With DD-RSH-CAM, we obtain for interstitial Fe in MgZn3Se4 (P-43m) (an ordered alloy) (remark: a lower state may be missing; a further charge may be stable; this method missed its lab check) a highest stable charge of 2 e and a lowest stable charge of 0.00 e. With DFT-HSE06, we obtain for Rh substituting for Cd (Rh_Cd) in cubic cadmium sulfide (#216) (remark: a charge may not be stable) a highest stable charge of 2 e. Calculations on Co in an interstitial position (Co_i) in cubic gallium antimonide with r2SCAN+rVV10 with HSE06 band edges (remark: a lower state may be missing; a further charge may be stable) yield a highest stable charge of 1 e and a lowest stable charge of 0.00 e. Calculations on N substituting for Te (N_Te) in cubic ordered Mg0.75Cd0.25Te (#215) (ordered alloy) with DFT-HSE06 (remark: a lower state may be missing; a further charge may be stable; not checked against measurements) yield a highest stable charge of 1 e and a lowest stable charge of -1 e. Calculations on Ag in an interstitial position (Ag_i) in zinc-blende gallium phosphide with r2SCAN with HSE06 band edges (remark: a lower state may be missing) yield a highest stable charge of 1 e and a lowest stable charge of -1 e. Calculations on Ni substituting for Al (Ni_Al) in cubic ordered AlSb0.75As0.25 (#215) (ordered alloy) with r2SCAN+rVV10 with HSE06 band edges (remark: a further charge may be stable; a charge may not be stable; this method missed its lab check) yield a highest stable charge of 1 e. Calculations on I substituting for P (I_P) in cubic ordered Ga0.75Al0.25P (#215) (ordered alloy) with DFT-HSE06 (remark: a further charge may be stable) yield a highest stable charge of 2 e and a lowest stable charge of 0.00 e. Calculations on Li in an interstitial position (Li_i) in monoclinic Al7BN8 (#8) (ordered alloy) with r2SCAN with HSE06 band edges (remark: a lower state may be missing; the carriers may be the host's own; a further charge may be stable) yield a highest stable charge of 1 e and a lowest stable charge of 0.00 e. With r2SCAN+rVV10 with HSE06 band edges, we obtain for Ta substituting for Cd (Ta_Cd) in cubic cadmium telluride (remark: a charge may not be stable; a further charge may be stable) a highest stable charge of 3 e. Calculations on Pb substituting for La (Pb_La) in cubic lanthanum oxide (#206) (lattice site of multiplicity 8 and Wyckoff letter a, bonded to 6 O, bond lengths averaging 2.45 Å) with r2SCAN with HSE06 band edges (remark: this method missed its lab check) yield a highest stable charge of 1 e and a lowest stable charge of -3 e. Calculations on interstitial As in WO3 (P21/c) with r2SCAN with HSE06 band edges (remark: a lower state may be missing; a charge may not be stable; a further charge may be stable) yield a highest stable charge of 5 e. Calculations on K in an interstitial position (K_i) in cubic ordered AlSb0.125As0.875 (#216) (ordered alloy) with r2SCAN with HSE06 band edges (remark: a lower state may be missing) yield a highest stable charge of 1 e and a lowest stable charge of 0.00 e. With DFT-HSE06, we obtain for Ar in an interstitial position (Ar_i) in normal spinel magnesium aluminate (remark: a lower state may be missing; the carriers may be the host's own; a charge may not be stable; a further charge may be stable; this method missed its lab check) a highest stable charge of 2 e. Calculations on Ag substituting for Al (Ag_Al) in monoclinic YAl3N4 (#8) (alloy with ordered site occupancy, 2a crystallographic site with 4 adjacent nitrogen atoms, 1.96 Å away on average) with DD-RSH-CAM (remark: the carriers may be the host's own; a charge may not be stable; a further charge may be stable) yield a highest stable charge of 4 e. With DFT-HSE06, we obtain for Pd substituting for Pb (Pd_Pb) in rhombohedral ordered PbZr0.5Ti0.5O3 (#160) (lattice site of multiplicity 3 and Wyckoff letter a, bonded to 9 O, bond lengths averaging 2.77 Å) (remark: a lower state may be missing) a highest stable charge of 2 e and a lowest stable charge of -2 e. Calculations on Nb substituting for Ga (Nb_Ga) in cubic ordered Ga0.25Al0.75P (#215) (ordered alloy) with DD-RSH-CAM yield a highest stable charge of 2 e. With DD-RSH-CAM, we obtain for W in an interstitial position (W_i) in ζ-niobium pentoxide (remark: a lower state may be missing; a further charge may be stable; the guest may have taken a host atom's site; this method missed its lab check) a highest stable charge of 6 e. With DD-RSH-CAM, we obtain for Bi substituting for Mo (Bi_Mo) in hexagonal molybdenum ditelluride (remark: this method missed its lab check) a highest stable charge of 1 e and a lowest stable charge of -2 e. With DFT-HSE06, we obtain for Zn in an interstitial position (Zn_i) in rhombohedral barium titanate (remark: a lower state may be missing; a further charge may be stable; this method missed its lab check) a highest stable charge of 2 e and a lowest stable charge of 0.00 e. With DFT-HSE06, we obtain for Mo substituting for Ta (Mo_Ta) in orthorhombic strontium bismuth tantalate (#36) a highest stable charge of 1 e and a lowest stable charge of -1 e. With DD-RSH-CAM, we obtain for Na in an interstitial position (Na_i) in cubic ordered Mg0.125Zn0.875Se (#216) (ordered alloy) (remark: a lower state may be missing; this method missed its lab check) a highest stable charge of 1 e and a lowest stable charge of 0.00 e. With r2SCAN+rVV10 with HSE06 band edges, we obtain for Zn in an interstitial position (Zn_i) in rock-salt lead selenide (remark: a further charge may be stable; a lower state may be missing; this method missed its lab check) a highest stable charge of 2 e and a lowest stable charge of 0.00 e. Calculations on As substituting for Se (As_Se) in tetragonal ordered Mg0.5Zn0.5Se (#115) (ordered alloy) with DD-RSH-CAM (remark: a further charge may be stable; this method missed its lab check) yield a highest stable charge of 4 e and a lowest stable charge of -1 e. Calculations on vanadium substituting for Al in cubic ordered In0.25Al0.75As (#215) (ordered alloy) with DD-RSH-CAM (remark: this method missed its lab check) yield a highest stable charge of 0.00 e and a lowest stable charge of -1 e. Calculations on Cd substituting for Al (Cd_Al) in monoclinic ordered In0.125Al0.875N (#8) (alloy with ordered site occupancy, 2a crystallographic site with 4 adjacent nitrogen atoms, 1.91 Å away on average) with DFT-HSE06 (remark: a further charge may be stable; not checked against measurements) yield a highest stable charge of 1 e. With r2SCAN with HSE06 band edges, we obtain for Au in an interstitial position (Au_i) in antiferroelectric lead zirconate (remark: a lower state may be missing; a further charge may be stable; the carriers may be the host's own) a highest stable charge of 3 e and a lowest stable charge of -1 e. With r2SCAN with HSE06 band edges, we obtain for Si substituting for Zn (Si_Zn) in cubic ordered ZnSe0.25S0.75 (#215) (ordered alloy) (remark: a further charge may be stable) a highest stable charge of 2 e and a lowest stable charge of 0.00 e. Calculations on Ir substituting for Al (Ir_Al) in tetragonal ordered AlSb0.5As0.5 (#115) (ordered alloy) with DFT-HSE06 yield a highest stable charge of 1 e and a lowest stable charge of -1 e. With DD-RSH-CAM, we obtain for K on Al's site in In3AlAs4 (P-43m) (an ordered alloy) a highest stable charge of 1 e and a lowest stable charge of -2 e. With DFT-HSE06, we obtain for La substituting for Ga (La_Ga) in rhombohedral indium gallium zinc oxide (#160) (remark: a charge may not be stable; the carriers may be the host's own) a highest stable charge of 2 e. Calculations on Rh substituting for Be (Rh_Be) in wurtzite beryllium oxide with DD-RSH-CAM (remark: the carriers may be the host's own; a charge may not be stable; a further charge may be stable) yield a highest stable charge of 3 e. With r2SCAN+rVV10 with HSE06 band edges, we obtain for Co substituting for Ga (Co_Ga) in tetragonal ordered Ga0.5Al0.5Sb (#115) (ordered alloy) (remark: this method missed its lab check) a highest stable charge of 0.00 e and a lowest stable charge of -1 e.